Relaxed structures from a DFT study of the reaction O-H* + Ta(NtBu)(NEt2)3 → O-Ta(NtBu)(NEt2)2* + HNEt2 (first ligand exchange) on hydroxylated monoclinic ZrO2(001), with 7.5 bridging OH per nm²

They can include metastable forms and reference structures, such as a clean host or a free molecule. Learned potentials proposed many of the starting structures, and made any amorphous part.

A slab (C12H44N3O72TaZr32), relaxed in r2SCAN+rVV10 with the first 36 atoms held:
164
Lattice="10.2553 0 0 0 10.4642 0 0 0 32.5" pbc="T T F"
H 3.344 1.965 6.001
H 8.471 1.965 6.001
H 3.344 7.197 6
H 8.47 7.197 6.002
O 3.894 1.322 6.456
O 9.021 1.323 6.457
O 3.893 6.554 6.456
O 9.021 6.554 6.456
H 0.603 0.282 6.557
H 5.73 0.278 6.562
H 0.602 5.511 6.561
H 5.73 5.51 6.561
O 4.349 3.903 6.783
O 9.478 3.904 6.783
O 4.349 9.136 6.783
O 9.477 9.136 6.783
O 1.222 0.825 7.076
O 6.349 0.824 7.077
O 1.222 6.057 7.077
O 6.349 6.056 7.077
Zr 3.026 5.014 7.702
Zr 8.153 5.014 7.702
Zr 3.026 10.246 7.702
Zr 8.154 10.246 7.702
Zr 5.121 2.435 7.93
Zr 10.249 2.435 7.93
Zr 5.122 7.667 7.93
Zr 10.249 7.667 7.93
O 1.74 3.493 8.247
O 6.868 3.492 8.246
O 1.74 8.725 8.247
O 6.868 8.724 8.246
O 3.649 1.244 9.036
O 8.777 1.244 9.037
O 3.649 6.476 9.036
O 8.777 6.476 9.037
O 4.071 3.924 9.332
O 9.197 3.925 9.332
O 4.066 9.158 9.345
O 9.202 9.158 9.335
O 0.856 6.879 9.846
O 5.986 6.877 9.847
O 0.861 1.643 9.851
O 5.981 1.644 9.854
Zr 2.502 2.801 10.24
Zr 7.626 2.796 10.233
Zr 2.489 8.04 10.246
Zr 7.626 8.033 10.235
Zr 4.754 0.221 10.682
Zr 9.902 0.216 10.681
Zr 4.758 5.455 10.671
Zr 9.881 5.455 10.669
O 1.317 4.292 10.973
O 6.442 4.289 10.978
O 1.328 9.524 11.008
O 6.445 9.526 10.977
O 8.321 1.332 11.625
O 3.182 6.572 11.627
O 8.31 6.567 11.625
O 3.178 1.333 11.655
O 3.66 3.865 11.903
O 8.781 3.875 11.905
O 3.663 9.114 11.944
O 8.794 9.105 11.908
O 0.401 0.913 12.589
O 5.518 0.904 12.579
O 5.507 6.138 12.574
O 0.401 6.158 12.554
Zr 2.106 5.01 12.841
Zr 7.204 4.984 12.863
Zr 2.118 10.237 12.927
Zr 7.218 10.213 12.864
Zr 4.333 2.401 13.327
Zr 9.454 2.415 13.291
Zr 4.344 7.664 13.326
Zr 9.48 7.654 13.298
O 0.863 3.568 13.649
O 6.043 8.726 13.64
O 5.999 3.526 13.665
O 0.914 8.759 13.669
O 7.877 1.289 14.206
O 2.764 6.533 14.226
O 7.899 6.518 14.208
O 2.747 1.31 14.3
O 3.208 4.007 14.45
O 8.327 3.974 14.482
O 8.355 9.21 14.477
O 3.259 9.245 14.568
O 5.043 1.785 15.341
O 10.17 1.797 15.311
O 5.07 6.985 15.337
O 10.192 7 15.316
Zr 1.683 2.841 15.525
Zr 6.832 2.775 15.603
Zr 1.729 8.001 15.581
Zr 6.859 7.978 15.57
Zr 8.917 0.223 15.831
Zr 8.932 5.438 15.832
Zr 3.803 5.418 15.857
Zr 3.843 0.248 16.066
O 5.686 9.643 16.289
O 0.486 9.657 16.349
O 0.524 4.476 16.394
O 5.677 4.459 16.379
H 1.165 5.138 16.741
O 7.571 1.302 16.759
H 6.298 5.096 16.79
O 2.422 6.487 16.781
O 7.581 6.509 16.78
H 6.238 10.232 16.838
O 2.304 1.385 16.871
H 1.082 10.23 16.861
O 3.016 3.761 16.97
O 8.132 3.863 17.063
O 2.847 9.086 17.092
O 8.094 9.087 17.051
H 8.717 3.196 17.434
H 8.679 8.43 17.439
H 3.308 8.465 17.659
H 10.033 1.54 18.008
N 4.439 0.904 18.316
Ta 3.329 2.449 18.428
H 5.123 8.638 18.454
H 4.385 5.783 18.677
H 7.018 10.305 18.691
H 9.478 0.087 18.889
H 6.387 3.064 18.895
C 9.93 1.076 18.996
H 1.653 0.252 19.093
H 6.321 4.786 19.133
H 2.849 5.07 19.118
H 0.796 4.834 19.174
N 4.493 3.796 19.362
C 3.897 5.126 19.426
C 4.716 9.071 19.37
C 4.993 0.115 19.457
C 6.513 0.281 19.547
C 5.948 3.833 19.531
H 3.646 8.867 19.452
C 1.054 0.99 19.637
H 6.796 1.329 19.597
H 9.237 1.687 19.575
H 9.661 3.839 19.573
N 1.773 2.262 19.651
C 0.308 4.29 19.986
H 5.205 8.577 20.212
H 6.881 10.244 20.447
C 1.249 3.249 20.592
H 0.957 0.615 20.667
H 0.007 5.015 20.747
H 3.311 0.312 20.832
C 4.369 0.576 20.787
C 3.977 5.826 20.78
H 3.342 6.714 20.774
H 4.456 1.655 20.922
H 7.56 3.709 20.946
C 6.467 3.655 20.957
H 4.994 6.148 21.003
H 2.091 3.764 21.062
H 0.729 2.716 21.4
H 6.189 2.686 21.369
H 4.873 0.089 21.626
H 6.102 4.425 21.634
H 3.646 5.165 21.583

A slab (C12H44N3O72TaZr32), relaxed in r2SCAN+rVV10 with the first 36 atoms held:
164
Lattice="10.2553 0 0 0 10.4642 0 0 0 32.5" pbc="T T F"
H 3.344 1.965 6.001
H 8.471 1.965 6.001
H 3.344 7.197 6
H 8.47 7.197 6.002
O 3.894 1.322 6.456
O 9.021 1.323 6.457
O 3.893 6.554 6.456
O 9.021 6.554 6.456
H 0.603 0.282 6.557
H 5.73 0.278 6.562
H 0.602 5.511 6.561
H 5.73 5.51 6.561
O 4.349 3.903 6.783
O 9.478 3.904 6.783
O 4.349 9.136 6.783
O 9.477 9.136 6.783
O 1.222 0.825 7.076
O 6.349 0.824 7.077
O 1.222 6.057 7.077
O 6.349 6.056 7.077
Zr 3.026 5.014 7.702
Zr 8.153 5.014 7.702
Zr 3.026 10.246 7.702
Zr 8.154 10.246 7.702
Zr 5.121 2.435 7.93
Zr 10.249 2.435 7.93
Zr 5.122 7.667 7.93
Zr 10.249 7.667 7.93
O 1.74 3.493 8.247
O 6.868 3.492 8.246
O 1.74 8.725 8.247
O 6.868 8.724 8.246
O 3.649 1.244 9.036
O 8.777 1.244 9.037
O 3.649 6.476 9.036
O 8.777 6.476 9.037
O 4.072 3.925 9.333
O 9.198 3.925 9.331
O 4.064 9.157 9.347
O 9.202 9.157 9.336
O 0.856 6.88 9.846
O 5.986 6.877 9.847
O 0.863 1.642 9.85
O 5.981 1.643 9.852
Zr 2.502 2.802 10.24
Zr 7.624 2.799 10.231
Zr 2.488 8.04 10.248
Zr 7.628 8.032 10.236
Zr 4.753 0.221 10.68
Zr 9.904 0.215 10.679
Zr 4.758 5.456 10.672
Zr 9.881 5.456 10.669
O 1.322 4.3 10.969
O 6.442 4.295 10.975
O 1.327 9.519 11.013
O 6.443 9.52 10.978
O 3.181 1.333 11.65
O 8.322 1.333 11.619
O 3.18 6.573 11.633
O 8.31 6.568 11.627
O 3.661 3.867 11.904
O 8.779 3.879 11.9
O 8.795 9.105 11.911
O 3.661 9.114 11.956
O 0.404 0.912 12.58
O 5.52 0.903 12.57
O 5.505 6.141 12.581
O 0.402 6.162 12.557
Zr 2.109 5.017 12.841
Zr 7.206 4.989 12.862
Zr 2.119 10.236 12.932
Zr 7.213 10.208 12.861
Zr 4.342 2.399 13.319
Zr 9.449 2.411 13.275
Zr 4.338 7.663 13.342
Zr 9.485 7.657 13.307
O 6.013 3.517 13.649
O 0.868 3.564 13.625
O 6.03 8.734 13.656
O 0.912 8.767 13.689
O 7.873 1.283 14.191
O 2.756 6.535 14.245
O 7.897 6.521 14.214
O 2.76 1.319 14.286
O 3.212 4.013 14.454
O 8.338 3.975 14.482
O 8.346 9.2 14.477
O 3.249 9.257 14.591
O 5.058 1.774 15.335
O 10.172 1.79 15.266
O 10.193 7.009 15.329
O 5.055 6.988 15.352
Zr 1.675 2.836 15.486
Zr 6.842 2.776 15.587
Zr 1.736 8.003 15.613
Zr 6.845 7.989 15.584
Zr 8.938 0.213 15.807
Zr 8.923 5.45 15.835
Zr 3.793 5.407 15.876
Zr 3.836 0.266 16.087
O 5.686 4.473 16.318
O 5.683 9.664 16.314
O 0.522 4.483 16.365
O 0.488 9.659 16.382
O 7.646 1.337 16.745
H 1.163 5.145 16.719
O 2.2 1.324 16.806
H 6.295 5.104 16.755
O 2.417 6.469 16.807
O 7.577 6.531 16.785
H 1.095 10.287 16.824
H 6.259 10.221 16.867
O 3.008 3.699 16.991
O 8.089 3.896 17.076
O 2.893 9.07 17.112
O 8.081 9.12 17.059
H 8.645 3.205 17.448
H 8.653 8.477 17.485
H 3.339 8.486 17.73
H 9.976 2.183 18.297
N 4.31 0.977 18.375
Ta 3.017 2.366 18.471
H 5.272 3.975 18.549
H 5.345 8.893 18.504
H 7.099 0.341 18.665
H 0.713 3.584 18.697
H 4.425 5.479 18.867
C 0.298 2.655 19.117
H 0.124 0.137 19.196
C 4.768 4.537 19.34
H 6.631 1.864 19.415
C 4.979 9.292 19.449
C 5.075 0.361 19.5
C 6.546 0.777 19.491
N 1.404 1.769 19.462
H 1.807 10.194 19.472
H 3.945 8.972 19.61
C 1.01 0.404 19.797
N 3.626 3.747 19.795
H 8.898 3.799 19.875
H 6.662 5.348 19.931
H 1.641 5.622 19.891
C 9.59 3.034 20.236
H 5.584 8.862 20.251
H 7.021 0.457 20.425
C 5.803 4.871 20.408
H 3.075 6.405 20.548
H 8.995 2.179 20.554
C 2.319 5.642 20.748
H 3.43 0.563 20.92
C 4.496 0.784 20.862
H 6.147 3.965 20.912
H 4.635 1.851 21.035
C 2.949 4.269 20.97
H 10.129 3.43 21.099
H 2.179 3.546 21.248
H 5.414 5.558 21.162
C 0.71 0.157 21.273
H 0.507 9.56 21.434
H 10.1 0.721 21.618
H 1.758 5.955 21.632
H 4.997 0.232 21.661
H 3.645 4.322 21.819
H 1.561 0.438 21.895

A slab (C12H44N3O72TaZr32), relaxed in r2SCAN+rVV10 with the first 36 atoms held:
164
Lattice="10.2553 0 0 0 10.4642 0 0 0 32.5" pbc="T T F"
H 3.344 1.965 6.001
H 8.471 1.965 6.001
H 3.344 7.197 6
H 8.47 7.197 6.002
O 3.894 1.322 6.456
O 9.021 1.323 6.457
O 3.894 6.554 6.456
O 9.021 6.554 6.456
H 0.603 0.282 6.557
H 5.73 0.278 6.562
H 0.602 5.511 6.561
H 5.73 5.51 6.561
O 4.349 3.903 6.783
O 9.478 3.904 6.783
O 4.349 9.136 6.783
O 9.477 9.136 6.783
O 1.222 0.825 7.076
O 6.349 0.824 7.078
O 1.222 6.057 7.077
O 6.349 6.056 7.077
Zr 3.026 5.014 7.702
Zr 8.153 5.014 7.702
Zr 3.026 10.246 7.702
Zr 8.154 10.246 7.702
Zr 5.121 2.435 7.93
Zr 10.249 2.435 7.93
Zr 5.122 7.667 7.93
Zr 10.249 7.667 7.93
O 1.74 3.493 8.247
O 6.868 3.492 8.246
O 1.74 8.725 8.247
O 6.868 8.724 8.246
O 3.649 1.244 9.036
O 8.777 1.244 9.037
O 3.649 6.476 9.036
O 8.777 6.476 9.036
O 4.071 3.926 9.343
O 9.195 3.925 9.345
O 4.069 9.156 9.334
O 9.197 9.155 9.335
O 0.863 1.636 9.84
O 5.985 1.646 9.845
O 0.861 6.867 9.844
O 5.985 6.876 9.855
Zr 2.497 2.799 10.239
Zr 7.616 2.809 10.247
Zr 2.498 8.027 10.234
Zr 7.628 8.031 10.24
Zr 4.757 0.224 10.668
Zr 9.883 0.224 10.67
Zr 4.772 5.45 10.688
Zr 9.886 5.455 10.678
O 1.315 4.285 10.994
O 6.452 4.295 11.004
O 1.303 9.503 10.993
O 6.443 9.518 10.983
O 3.188 1.336 11.615
O 8.312 1.34 11.624
O 3.189 6.57 11.636
O 8.317 6.565 11.634
O 3.661 3.879 11.93
O 8.79 3.887 11.942
O 3.655 9.112 11.907
O 8.786 9.099 11.916
O 0.394 0.924 12.554
O 5.528 0.921 12.559
O 5.521 6.144 12.598
O 0.407 6.157 12.573
Zr 2.09 4.989 12.873
Zr 7.248 5.012 12.926
Zr 2.078 10.217 12.866
Zr 7.22 10.219 12.864
Zr 4.359 2.418 13.303
Zr 9.462 2.423 13.306
Zr 9.453 7.635 13.323
Zr 4.34 7.667 13.296
O 0.897 3.531 13.664
O 6.04 3.538 13.672
O 0.864 8.773 13.712
O 5.998 8.779 13.668
O 2.782 1.279 14.185
O 7.89 1.301 14.209
O 2.752 6.529 14.242
O 7.896 6.553 14.234
O 3.226 3.979 14.527
O 3.199 9.201 14.477
O 8.336 9.217 14.482
O 8.386 4.007 14.574
O 10.22 1.705 15.273
O 5.075 1.775 15.311
O 5.021 7.037 15.34
O 10.195 6.986 15.378
Zr 1.664 2.788 15.582
Zr 6.857 2.791 15.593
Zr 1.701 7.992 15.592
Zr 6.853 7.986 15.597
Zr 3.806 0.225 15.811
Zr 8.918 0.211 15.837
Zr 3.826 5.464 15.822
Zr 9.036 5.409 16.096
O 0.583 4.306 16.438
O 5.639 4.468 16.353
O 0.511 9.632 16.413
O 5.62 9.663 16.403
H 6.277 5.136 16.705
O 2.502 1.345 16.755
O 7.552 1.271 16.755
O 2.373 6.425 16.845
O 7.468 6.481 16.761
H 6.249 10.28 16.827
H 1.124 10.207 16.903
O 2.959 9.089 17.038
O 8.076 9.105 17.033
O 8.04 3.792 17.125
O 3.038 3.921 17.164
H 3.629 8.51 17.416
H 8.711 8.5 17.43
H 8.551 3.101 17.557
H 3.541 3.209 17.573
H 0.162 1.321 18.017
H 4.727 6.813 18.177
H 0.214 7.751 18.164
Ta 1.46 4.852 18.326
N 9.819 5.796 18.575
H 8.784 7.599 18.706
H 6.999 5.505 18.843
C 9.806 7.239 18.871
H 2.48 7.7 18.949
H 2.554 1.06 18.969
C 10.089 1.336 19.061
H 9.111 1.818 19.12
N 1.134 3.364 19.249
C 4.572 7.239 19.176
H 4.906 8.281 19.153
H 8.96 4.049 19.345
H 9.971 0.306 19.408
C 8.985 5.103 19.599
C 3.12 7.126 19.619
N 2.63 5.75 19.701
C 7.558 5.595 19.77
H 5.237 6.7 19.847
C 0.884 2.099 19.884
C 2.173 1.269 19.967
H 7.503 6.633 20.101
C 10.182 7.654 20.293
H 0.107 8.73 20.32
H 1.979 0.319 20.474
H 2.934 1.807 20.538
H 7.073 4.983 20.535
H 9.503 5.163 20.564
H 0.826 7.145 20.628
H 3.027 7.605 20.603
H 3.064 4.026 20.792
C 3.099 5.104 20.935
H 9.383 7.434 21.002
H 4.151 5.367 21.109
C 0.346 2.318 21.305
H 9.691 2.917 21.292
H 0.122 1.357 21.775
H 1.089 2.833 21.916
H 1.238 5.182 22.03
C 2.282 5.471 22.169
H 2.315 6.541 22.382
H 2.669 4.949 23.047

A slab (C12H44N3O72TaZr32), relaxed in r2SCAN+rVV10 with the first 36 atoms held:
164
Lattice="10.2553 0 0 0 10.4642 0 0 0 32.5" pbc="T T F"
H 3.344 1.965 6.001
H 8.471 1.965 6.001
H 3.344 7.197 6
H 8.47 7.197 6.002
O 3.894 1.322 6.456
O 9.021 1.323 6.457
O 3.893 6.554 6.456
O 9.021 6.554 6.457
H 0.603 0.282 6.557
H 5.73 0.278 6.562
H 0.602 5.511 6.561
H 5.73 5.51 6.561
O 4.349 3.903 6.783
O 9.478 3.904 6.783
O 4.349 9.136 6.783
O 9.477 9.136 6.783
O 1.222 0.825 7.076
O 6.349 0.824 7.077
O 1.222 6.057 7.077
O 6.349 6.056 7.077
Zr 3.026 5.014 7.702
Zr 8.153 5.014 7.702
Zr 3.026 10.246 7.702
Zr 8.154 10.246 7.702
Zr 5.121 2.435 7.93
Zr 10.249 2.435 7.93
Zr 5.122 7.667 7.93
Zr 10.249 7.667 7.93
O 1.74 3.493 8.247
O 6.868 3.492 8.246
O 1.74 8.725 8.247
O 6.868 8.724 8.246
O 3.649 1.244 9.036
O 8.777 1.244 9.037
O 3.649 6.476 9.036
O 8.777 6.476 9.037
O 9.2 3.926 9.335
O 4.067 9.158 9.343
O 9.197 9.152 9.337
O 4.067 3.924 9.352
O 0.864 1.638 9.837
O 5.986 1.643 9.845
O 0.863 6.873 9.838
O 5.987 6.873 9.847
Zr 2.491 2.803 10.247
Zr 7.619 2.808 10.232
Zr 2.498 8.031 10.24
Zr 7.625 8.031 10.243
Zr 4.754 0.231 10.677
Zr 9.893 0.216 10.667
Zr 4.762 5.459 10.683
Zr 9.894 5.456 10.669
O 1.335 4.306 10.984
O 6.439 4.289 10.991
O 1.314 9.503 10.995
O 6.439 9.522 10.985
O 8.31 1.335 11.622
O 3.189 1.351 11.629
O 3.188 6.574 11.643
O 8.328 6.569 11.623
O 8.78 3.877 11.905
O 3.66 9.116 11.937
O 8.788 9.112 11.927
O 3.664 3.894 11.972
O 0.41 0.927 12.53
O 5.52 0.927 12.573
O 0.423 6.17 12.558
O 5.536 6.161 12.567
Zr 2.102 5.007 12.894
Zr 7.23 5.001 12.882
Zr 2.1 10.225 12.885
Zr 7.202 10.206 12.876
Zr 4.352 2.428 13.337
Zr 9.425 2.379 13.257
Zr 4.349 7.657 13.322
Zr 9.496 7.655 13.315
O 0.862 3.528 13.594
O 6.018 3.555 13.682
O 0.88 8.824 13.719
O 6.027 8.751 13.663
O 2.783 1.264 14.222
O 7.865 1.272 14.217
O 7.944 6.512 14.213
O 2.777 6.527 14.254
O 8.375 3.952 14.497
O 8.345 9.187 14.517
O 3.178 3.978 14.624
O 3.238 9.211 14.557
O 10.199 1.653 15.219
O 5.105 1.791 15.332
O 0.013 6.994 15.304
O 5.11 6.977 15.303
Zr 1.512 2.879 15.527
Zr 6.874 2.813 15.618
Zr 1.742 8.043 15.641
Zr 6.882 7.966 15.605
Zr 8.901 0.19 15.862
Zr 3.791 0.317 15.866
Zr 9.072 5.391 15.858
Zr 3.833 5.5 15.906
O 0.518 4.339 16.342
O 5.734 4.509 16.341
O 5.608 9.668 16.332
O 0.453 9.617 16.494
O 7.623 1.332 16.796
O 2.623 1.682 16.811
H 6.362 5.113 16.789
O 7.687 6.534 16.767
O 2.632 6.711 16.849
H 6.217 10.224 16.851
O 8.113 3.895 17.108
O 8.021 9.122 17.119
H 3.231 2.997 17.219
O 2.883 9.347 17.169
H 1.035 10.018 17.157
H 8.67 3.231 17.524
O 3.341 3.991 17.479
H 8.572 8.449 17.531
H 3.442 8.693 17.606
H 5.486 7.237 18.154
H 0.263 3.899 18.831
H 5.307 0.412 18.877
H 3.69 1.075 18.984
H 7.394 5.85 19.109
C 5.257 7.593 19.162
H 4.185 7.799 19.228
H 1.949 2.143 19.274
H 9.775 2.35 19.296
H 5.818 8.514 19.332
Ta 3.967 3.89 19.376
C 4.65 1.024 19.515
H 7.101 3.239 19.454
N 5.213 2.37 19.605
C 0.131 3.188 19.649
H 7.11 1.498 19.675
N 4.883 5.319 19.879
C 6.622 2.425 20.003
C 1.487 2.674 20.121
C 7.128 6.213 20.103
C 5.626 6.51 20.182
H 7.702 7.122 20.303
H 9.83 3.676 20.451
N 2.402 3.729 20.561
H 3.868 9.855 20.695
C 4.429 0.315 20.847
H 7.403 5.46 20.844
H 1.36 1.916 20.906
H 5.374 0.055 21.327
H 3.864 0.959 21.525
C 6.833 2.643 21.498
H 1.026 4.964 21.566
C 5.26 6.987 21.591
H 4.196 7.225 21.649
H 7.9 2.723 21.722
C 1.992 4.474 21.743
H 6.349 3.572 21.807
H 2.725 5.267 21.89
H 5.829 7.883 21.853
H 6.42 1.831 22.096
H 5.481 6.207 22.322
H 1.125 2.86 22.93
C 1.906 3.619 23.002
H 2.857 3.114 23.186
H 1.674 4.244 23.866
